First-principles data

ZnSb2(001) surface [Pa-3], 13.1 Å slab by optB88-vdW (remark: doubtful: it includes the strain energy of another functional's geometry) => surface energy 0.39 J/m2
InAl2Sb3(100) surface [I-4m2], 8.9 Å slab by GGA-PBEsol => surface energy 0.55 J/m2
YCrO3 [Pnma], (100) surface, 11.2 Å film by DFT-LDA (remark: not the ground state; doubtful: it includes the strain energy of another functional's geometry) => surface energy 1.82 J/m2
Ni3S2 [R32], (0001) surface, 7.0 Å film by PET-MAD-S 1.6 (machine-learned potential) => surface energy 1.33 J/m2